Computed values

[DFT (r2SCAN)] TiRh3 (Pm-3m): ΔE_f = -0.67 eV atom⁻¹
[r2SCAN, of the electrons alone, at long wavelengths] BaThO3 (Pnma): refraction index = 2.000, optical anisotropy Δn = 0.023
[r2SCAN+rVV10] Al(SO4)(OH) (C2/c): ΔE_f = -2.05 eV atom⁻¹
[HSE06+D3] InAlS3 (P21): calculated electronic band gap = 3.20 eV
[DFT (r2SCAN)] TaRe2 (P-3m1): rms group velocity of electrons at the Fermi energy = 7.38 10⁵ m/s
[DFT (r2SCAN)] YGe (Pnma): net magnetization = 0.00 μB/atom
[DFT (r2SCAN)] Mo3SiP2 (P-62m): density ρ = 7.17 g/cm³, energy above the lowest-energy combination of other phases = 42 meV per atom, atomisation energy per atom = 5.30 eV atom⁻¹, total DOS at the Fermi energy = 0.48 per eV per atom
[hybrid DFT (HSE06)] RbPtH (P4/mmm): calculated electronic band gap = 1.73 eV
[DFT (r2SCAN)] Sc2Se3 (P3m1): average volume per atom = 24.8 Å3/atom
[r2SCAN+rVV10] GePH (P3m1): density ρ = 3.12 g/cm³, energy above the lowest-energy combination of other phases = 85 meV per atom, atomisation energy per atom = 3.25 eV atom⁻¹
[DFT (r2SCAN)] RbZn4As3 (P4/mmm): net magnetization = 0.00 μB/atom
[vdW-DF-cx] SnS (P2_1/m): density ρ = 5.35 g/cm³; vs experiment: SnS (orthorhombic, Pnma): density 5.2 g/cm³
[DFT (r2SCAN)] NiCuSb (P4/nmm): average volume per atom = 15.4 Å3/atom
[r2SCAN+rVV10] BS4 (I4_1/amd): calculated electronic band gap = 0.00 eV
[r2SCAN+rVV10] Ca3CTe (Pm-3m): calculated electronic band gap = 0.00 eV
[DFT (r2SCAN)] NaBeP (P6_3/mmc): ΔE_f = -0.59 eV atom⁻¹